r2SCAN+rVV10 run on NaGaSeS in Ima2 finished: net spin moment = 0.00 μB per atom
r2SCAN+rVV10 run on VOBrCl in C2 finished: net spin moment = 0.00 μB per atom
r2SCAN+rVV10 run on Cu2ZnGeTe4 in Pmm2 finished: net spin moment = 0.00 μB per atom
r2SCAN+rVV10 run on LaGeBr in P4/nmm finished: net spin moment = 0.00 μB per atom